DFT results

LaRuSn3 (space group I4mm) by PET-OMat-S (machine-learned potential) => formation enthalpy -0.47 eV/atom
SrNiSnPb2 (space group I4mm) by PET-OMat-S (machine-learned potential) => formation enthalpy -0.28 eV/atom
MgZn2O3 (space group Cc) by BEEF-vdW (remark: doubtful: it includes the strain energy of another functional's geometry) => formation enthalpy -1.90 eV/atom
KIn2F7 (space group Cmmm) by PBEsol => formation enthalpy -2.61 eV/atom
IrCu8 (space group I4/mmm) by optB86b-vdW (remark: doubtful: it includes the strain energy of another functional's geometry) => formation enthalpy 0.05 eV/atom
NbSn2TeS3Se2 (space group Cm) by rVV10 => formation enthalpy -0.50 eV/atom
Li2RaSiS4 (space group I-42m) by r2SCAN => formation enthalpy -1.57 eV/atom
MnFe6Ga (space group P-6m2) by rev-vdW-DF2 (remark: doubtful: it includes the strain energy of another functional's geometry) => formation enthalpy -0.03 eV/atom
ScHfP2 (space group I4_1/amd) by PET-OMat-S (machine-learned potential) => formation enthalpy -1.41 eV/atom
Y6PSe3S2 (space group C2/m) by BEEF-vdW (remark: doubtful: it includes the strain energy of another functional's geometry) => formation enthalpy -1.89 eV/atom
Fe2Pd4Se3S (space group Cm) by PBEsol => formation enthalpy -0.35 eV/atom
Cr23C6 (space group Fm-3m) by MS0 (remark: doubtful: it includes the strain energy of another functional's geometry) => formation enthalpy 0.21 eV/atom; vs expt.: formation enthalpy -341 kJ/mol (298.15 K, oxygen-saturated carbide, third-law CO equilibrium)